- LaCr3O6 (Cmcm), temperature: 600: r²SCAN+U Γ_4ph/Γ_total of heat-carrying phonons at 600 K (r2SCAN+U, BTE) 5.8 %, thermal-conductivity-weighted median phonon mean free path Λ_50 at 600 K (Boltzmann transport, r2SCAN with Hubbard U) 14.7 nm